Computed values

3C-silver, (Vac$_\text{Ag}$–Mo$_\text{Ag}$) defect complex, in the lowest-lying minimum on its diffusion path; DFT-r2SCAN (remark: a rival form or path lies close; the same calculation in PBEsol missed its lab check); P$_{min}$, lowest principal value of the elastic dipole tensor P$_{ij}$ (P > 0 for expansion): -2.4 eV; second-largest principal component of the elastic dipole tensor (positive if the defect expands the lattice): -2.2 eV; largest principal value of the elastic dipole tensor (positive for lattice expansion): -2.2 eV
SiO2 on Si(001) under 1.5% biaxial compression, O atom (bonded to 2 Si at 1.62 to 1.66 Å with an angle of 130°; 3.3 Å from the defect's centre; 0.8 Å into the amorphous SiO2 from the interface) at a Si dangling bond (backed by three Si) (charge 0; spin moment 1 μB; 0.9 Å into the Si from the interface) in a stack; HSE06 ΔSCF (remark: atoms' shifts narrowly missed their lab check; one small model of the interface; the mean of any spin-split line); O 1s binding energy shift with respect to the same atom without the defect: 0.01 eV
OH/H-terminated Si$_{0.5}$Ge$_{0.5}$(100) (OH on Si and H on Ge of each dimer, alternating sides along the row), adsorbed product of the step O-H* + Si2Cl6 → O-Si(SiCl3)Cl2* + HCl (SiCl3 = trichlorosilyl), adsorbate coverage of 0.82 per nm²; r2SCAN on r2SCAN+rVV10 geometries (remark: one random arrangement of the alloy; the product may have lower forms); vacuum level (VL) shift due to the adsorbate, referenced to the adsorbate-free surface: 0.30 eV
amorphous In-Ga-Zn oxide (In:Ga:Zn = 3:2:1), O atom (of those within 4 Å) whose 1s level changes most at an O vacancy holding one H (charge +1); DFT-r2SCAN (remark: such values missed their lab check; a learned potential made the glass; some sites include a lasting rearrangement of the glass); average magnitude of C_Q = e²qQ/h for ¹⁷O over the 5 sites with a bonding environment of 3 In and 1 Ga: 2.47 MHz; average magnitude of C_Q = e²qQ/h for ¹⁷O over the 3 sites with a bonding environment of 1 In and 2 Ga: 4.64 MHz; mean absolute value of C_Q(O-17) over the 3 sites bonded to 1 In, 2 Ga plus 1 Zn: 2.15 MHz
bare GaSb(110), etch step *SbH2 + *SbH → *Sb + SbH3(g) (SbH3 forming from SbH2 and a neighbouring SbH; once the site has reacted with 3 HBr), 1.58 nm² cell; HSE06-D3(BJ)//r2SCAN+rVV10 (remark: not checked against measurements; other bonds change too; the initial surface may have a lower form; the path doesn't form the gaseous product); E$_a$,rev (from adsorbed products): 0.40 eV
polar orthorhombic (Pca21) ZrO2 with La on 6.25% of the cation sites and Cl on 3.12% of the anion sites, stress-free, one quasi-random Zr30La2O62Cl2 cell; r2SCAN+rVV10; effective number of nearest neighbors of Cl: 3.2; mean bond length around Cl: 2.543 Å
gas-phase dissociative ionization e⁻ + Fe(acac)3 → Fe(acac)2⁺ + acac + 2 e⁻, acac: acetylacetonato; PBE0-D3(BJ)//ωB97X-D3(BJ) (remark: not checked against measurements); reaction threshold energy from thermochemistry at 0 K: 8.72 eV
fluorinated wurtzite ZnO(10-10), with 11.9 F per nm², Si atom (bonded to N and 3 C) of intact adsorbed SiMe3(NMe2), coverage 0.75 per nm²; r2SCAN ΔSCF on r2SCAN+rVV10 geometries (remark: its lab check passed, but had no case like this; the surface is metastable, as it has a lower form; a bond of the surface opens); Si 2p3/2 binding energy (referenced to the vacuum level of the adsorbate-free surface, calibrated to one measured line): 107.31 eV
H interstitial in low-density amorphous InGaZnO$_4$ (4.75 g/cm³), independent structural model 3 with 168 atoms; HSE06 (relaxed in HSE06) + transition-state theory with r2SCAN prefactors (remark: a learned potential made the glass; the activation energy is too high, to judge by measurements); log₁₀(D₀ / cm² s⁻¹) for charge state +1, 100–400 °C: -1.8
polar orthorhombic (Pca21) Hf0.5Zr0.5O2 with Sn on 6.25% of the cation sites, clamped to the polar phase's (111) plane at -2% biaxial strain, in its own lowest orientation, one quasi-random Hf15Zr15Sn2O64 cell; r2SCAN+rVV10; effective number of nearest neighbors of O: 3.4; mean bond length around O: 2.123 Å
Te-doped AlP (F-43m, 3.8×10²⁰ cm⁻³, 1.56% of P sites substituted), regularly spaced neutral dopants, constrained to the pristine r2SCAN cell, no SO coupling; HSE06 on r2SCAN geometries (remark: not checked against measurements); E(lowest split CBM level, doped) − E$_{CBM}$(undoped): -0.143 eV; spectral weight of the lowest level of the split conduction band edge: 33 %; energy shift on doping of the second-lowest component of the split conduction band minimum: -0.007 eV; spectral weight (split conduction band edge, 2nd-lowest level): 67 %
one sulfur atom introduced into the amorphous Ru$_{50}$Ta$_{50}$ structure, in one cell, at the highest saddle of the easiest endless path, with nearby atoms Ru 2.25, Ta 2.30, Ta 2.35, Ta 2.37, Ru 2.38, Ta 2.71 Å away; DFT-r2SCAN (remark: a learned potential made the glass; no mode is imaginary here, as the unstable one also moves the host); ν$_{min}$ of the three S modes (host fixed): 181 cm^-1; frozen-host S vibrational frequency ν$_2$ (second of three in ascending order): 399 cm^-1; highest of the three local vibrational mode (LVM) frequencies of S in the frozen host: 455 cm^-1
short-circuited Pt(111)/Hf$_{0.5}$Zr$_{0.5}$O$_2$(111)/Pt(111) capacitor with the film in the ferroelectric Pca2_1 phase, 6 cation planes thick, ordered alloy, fcc Pt strained to fit the film, abrupt single-domain model, polarization counted from cubic fluorite, polarized from bottom to top, with one O vacancy just above cation plane 1 from the bottom (by its place in the cubic fluorite), on a site that is threefold in the bulk, one per 45 Å², neutral cell, planes counted from the interface that the polarization points away from; r2SCAN+rVV10 (remark: not checked against measurements; an electrode reconstructed; the vacancy moved to another sort of site, and these values are for that one); Fermi-level density of states of cation layer 1: 0.037 per eV per cation; Fermi-level density of states of cation layer 2: 0.0023 per eV per cation; Fermi-level density of states of cation layer 3: 0.00013 per eV per cation; Fermi-level density of states of cation layer 4: 0.00015 per eV per cation; Fermi-level density of states of cation layer 5: 0.0024 per eV per cation; Fermi-level density of states of cation layer 6: 0.042 per eV per cation
layered hexagonal (held flat) AlN with Ca on 8.33% of the cation sites and Hf on 8.33% of the cation sites, clamped to the wurtzite phase's (0001) plane at -1% biaxial strain, one quasi-random Al40Ca4Hf4N48 cell; r2SCAN+rVV10 (remark: not checked against measurements); energy referenced to the wurtzite film: 436.6 meV per formula unit
the reaction Ti(CH3)2Cp2(g) + SiHCl3(g) + 5 H2(g) → TiSi(s) + 6 C2H4(g) + 3 HCl(g); RPBE//rev-vdW-DF2 (remark: this method missed its lab check, putting depositions too far uphill); reaction energy (electronic): 1.88 eV; ΔG$_{rxn}$ (200 °C, each gas at 1 bar): 0.21 eV; ΔG$_{rxn}$ (300 °C, each gas at 1 bar): -0.23 eV; ΔG$_{rxn}$ (400 °C, each gas at 1 bar): -0.64 eV
bixbyite indium oxide in Ia$\bar{3}$, No. 206, (Sn$_\text{In}$–Mg$_\text{In}$) defect complex, charge +1, spin 1/2, on the In site with 6 O at a mean 2.18 Å and the In site with 6 O at a mean 2.19 Å, about C1 symmetry, nucleus: O with 1 Mg at 2.09 Å and 3 In at 2.20 to 2.25 Å, 2.55 Å from the atom with the most spin; r2SCAN on HSE06 geometries; ¹⁷O quadrupole coupling constant: -2.70 MHz; Voronoi spin population of the atom: 0.198 electrons
bare 4H-SiC(11-20), B atom (in BCl2; bonded to 2 Cl, and to C of the surface) of reacted BCl3 (split into BCl2 (on C and Si) and Cl (on Si)), coverage 0.93 per nm²; r2SCAN ΔSCF on r2SCAN+rVV10 geometries (remark: not checked against measurements; other products may be lower; less sure, as electrons probably drifted into a level that the hole pulls down); B 1s core-level shift with respect to B bound to 3 Cl atoms in gaseous BCl$_3$: -3.00 eV; final-state term of ΔBE(B 1s) vs. gas-phase BCl$_3$ (reference B bonded to 3 Cl): -3.02 eV
monolayer α-In$_2$Se$_3$-type Ga$_2$SeTe$_2$ whose planes run Te, Ga, Se, Ga, Te from the bottom, relaxed from a polar starting structure with the fourfold-coordinated metal at the bottom and the sixfold-coordinated one on top; HSE06 on r2SCAN+rVV10 geometries (remark: not checked against measurements; the polar form has no barrier to reversal; another form is lower than the polar one); perpendicular 2D polarization P$_⊥$ (positive from bottom to top): -8.6 pC/m; V(top vacuum) − V(bottom vacuum): -0.971 V
loss of one O atom from adsorbed N$_2$O to the Rh(111) surface, leaving N$_2$* and O*, at a PF$_3$ precoverage of 3.0 per nm², slab cell with a surface area of 1.01 nm²; r2SCAN+rVV10//rev-vdW-DF2 (remark: the same calculation in rev-vdW-DF2 missed its lab check on clean surfaces' barriers; the slab's lower magnetic state isn't used); activation energy from the adsorbed reactant: 0.00 eV; reverse reaction barrier with respect to separately adsorbed products: 2.82 eV; E$_{TS}$ − E(gas-phase reactant): -0.63 eV; TS energy shift, covered minus clean surface, gas-referenced: -0.08 eV
niobium disilicide (NbSi$_2$) in P6$_2$22, No. 180, neutral point defect Vac$_\text{Nb}$; RPBE on r2SCAN geometries (remark: not checked against measurements); E$_f$ (bulk Nb reference): 3.58 eV
diamond-cubic germanium, (F$_\text{i}$–Vac$_\text{Ge}$) defect complex, at the measured lattice, charge -3, atom: Ge with 4 Ge at 2.47 to 3.07 Å and 1 F at 2.67 Å, 2.0 Å from the defect; DFT-r2SCAN; ground-state q$_{Bader}$(Ge): 0.15 e; Bader charge difference Δq of Ge (defective minus pristine crystal): 0.15 e
dehydroxylated α-quartz SiO$_2$(0001) with siloxane bridges, etch step (*O)SiF3 + H2O(g) → *OH + SiF3(OH)(g) (H2O breaking the last Si-O back bond; once the site has reacted with 3 HF), A$_{cell}$ = 1.44 nm²; r2SCAN+rVV10; length of the newly formed O–H bond in the product: 0.97 Å
wurtzite AlN in P63mc, Li on Al's site, charge +1, spin 3/2, about C3v symmetry, nucleus: Al with 4 N at 1.87 to 1.91 Å, 3.14 Å from the atom with the most spin, mean of 3 alike; PBEsol on HSE06 geometries (remark: the isotropic part lacks core polarization); ²⁷Al Fermi contact coupling A$_{iso}$: -3.02 MHz; b(²⁷Al) = (A$_∥$ − A$_{iso}$)/2: 0.46 MHz
aqueous cleavage of the Si-Si bond of SiH(OSiH3)2-SiH3 (a cluster model of silicon's native oxide) by acid hydrolysis with H3O⁺, with 3 extra water molecules treated explicitly, 1 mol L⁻¹ etchant, direct pathway involving no adduct; ωB97M-V/SMD//B3LYP-D4 (remark: this method missed its lab check; the change with temperature is unreliable; probably too high, as the hydronium must stay beside the bond); overall free-energy barrier ΔG‡ (80 °C, largest climb from the reactants or any earlier minimum): 170.7 kJ mol⁻¹; base-10 logarithm of the per-bond Eyring rate in s⁻¹ at 80 °C and an etchant concentration of 1 mol L⁻¹: -12.4; overall free-energy barrier ΔG‡ (160 °C, largest climb from the reactants or any earlier minimum): 187.7 kJ mol⁻¹; base-10 logarithm of the per-bond Eyring rate in s⁻¹ at 160 °C and an etchant concentration of 1 mol L⁻¹: -9.7
amorphous mixed oxide of indium, gallium and zinc in the atomic proportions 10:1:1, O atom (bonded to 4 In; to 3 In without the defect; 3.15 Å from the defect) at interstitial H (charge -1; as a hydroxyl; nearest metals Ga at 2.4 Å, In at 2.6 Å, In at 2.7 Å, In at 2.7 Å and In at 3.2 Å); DFT-r2SCAN (remark: not checked against measurements; a learned potential made the glass; metals trap two of the electrons, and in HSE06 such forms are almost never as stable as charge +1; includes a lasting rearrangement of the glass; without the cell's charged background, about 0.2 eV higher per unit of positive charge; with the core hole its sign may differ); initial-state ΔBE(O 1s) vs. the O mean in the defect-free film: 0.09 eV; O 1s binding energy shift in the initial-state approximation, relative to the same atom without the defect: 0.26 eV
corundum (alumina), point defect Nb$_\text{Al}$, charge 0, spin 1, about C3 symmetry, nucleus: Al with 6 O at 1.82 to 1.99 Å, 3.24 Å from the atom with the most spin, mean of 3 alike; r2SCAN on HSE06 geometries (remark: the isotropic part lacks core polarization); ²⁷Al Fermi contact coupling A$_{iso}$: 8.27 MHz; b(²⁷Al) = (A$_∥$ − A$_{iso}$)/2: 0.67 MHz
amorphous Ga-Zn oxide (Ga:Zn = 5:1), Ga atom (bonded to 5 O at 1.88 to 2.05 Å), defect-free, quenched sample 7; HSE06 on r2SCAN geometries (remark: such values missed their lab check; a learned potential made the glass); quadrupole interaction constant C_Q of the ⁷¹Ga nucleus: 19.5 MHz
cubic boron nitride, (S$_\text{N}$–C$_\text{B}$) defect complex, charge +1, spin 1/2, about C3v symmetry, nucleus: B with 4 N at 1.54 to 1.56 Å, 2.28 Å from the atom with the most spin, mean of 3 alike; DD-PBE0 on HSE06 geometries; isotropic ¹¹B hyperfine coupling constant: 9.43 MHz; dipolar hyperfine coupling T of ¹¹B (A∥ = a$_{iso}$ + 2T): 1.01 MHz; C$_Q$(¹¹B): 0.38 MHz; Voronoi spin population of the atom: 0.015 electrons
cubic Y2O3 in Ia-3, Si on Y's site next to Zr on Y's site, charge 0, C1 symmetry, local vibrational mode: the 2nd highest of 3, mainly a stretch of O-Si; RPBE at r2SCAN's lattice (remark: its lab check passed, but had no case like this); harmonic frequency: 733 cm^-1
aqueous-phase scission of the gallium–oxygen bond in GaCl$_2$(H$_2$O)-OGa(OH)$_2$(H$_2$O) (a molecular model for Ga$_2$O$_3$) by the F⁻ ion, 3 additional explicit water molecules, 1 M etchant, pathway in which the metal first binds the incoming group; r2SCAN-D4/SMD//B3LYP-D4 (remark: this method missed its lab check; the metal has fewer neighbors than in many solids, so may react far more easily than its film; the metal may hold too few waters; ωB97M-V's barriers on metals are below measured ones; forms with a further bridge, which can be much lower, were left out); overall free-energy barrier ΔG‡ (25 °C, largest climb from the reactants or any earlier minimum): 24.5 kJ mol⁻¹; base-10 logarithm of the per-bond Eyring rate in s⁻¹ at 25 °C and an etchant concentration of 1 mol L⁻¹: 8.5
(Ca, Hf)-codoped w-Al$_{0.75}$Sc$_{0.25}$N with Ca on 8.33% and Hf on 8.33% of cation sites, zero stress, one Al$_{28}$Sc$_{12}$Hf$_4$Ca$_4$N$_{48}$ special quasirandom structure (SQS); HSE06 on r2SCAN+rVV10 geometries (remark: this method missed its lab check); calculated band-gap energy (counting any defect levels): 3.30 eV
bare Ru(0001), ordered monolayer of the thiol C6H5F9S (R-SH → RS* + ½ H2, R = 1H,1H,2H,2H-perfluorohexyl), 2.27 molecules per nm², 1 per cell; rev-vdW-DF2 (remark: this kind of calculation missed its lab check; such changes were mostly too negative); work function shift ΔΦ on coating: -1.11 eV